Calculations on rhodium-site nickel in NbRhAs2 (Pnma) (1 out of 8) with r2SCAN yield a density of states within about 0.4 eV of the Fermi level of 0.431 states/eV per atom.

With HSE06, we obtain for boron-site gallium in SrIr2B2 (Fddd) (1 out of 12) a density of states within about 0.4 eV of the Fermi level of 0.128 states/eV per atom.

With HSE06, we obtain for YbP (Fm-3m) a density of states within about 0.4 eV of the Fermi level of 1.001 states/eV per atom.

Calculations on Ni8In3AuZn4 (Immm) with r2SCAN yield a density of states within about 0.4 eV of the Fermi level of 0.447 states/eV per atom.

With BEEF-vdW, we obtain for PdAl (Pnma) a density of states within about 0.4 eV of the Fermi level of 0.410 states/eV per atom.

With HISS, we obtain for a neutral Ti vacancy (site 1 of 3) in TaTi5O12 (C2/m) (36-atom cell) (remark: doubtful: the run may have ended in a false, metastable or unconverged electronic or spin state) a density of states within about 0.4 eV of the Fermi level of 0.262 states/eV per atom.

Calculations on FeN2 (Pnnm) with HSE06 yield a density of states within about 0.4 eV of the Fermi level of 0.184 states/eV per atom.

Calculations on Ac2CoCuO6 (C2/m) with BEEF-vdW yield a density of states within about 0.4 eV of the Fermi level of 0.602 states/eV per atom, a spin polarisation near the Fermi level of -60.49 % and a largest spin moment on one atom of 0.969 μB.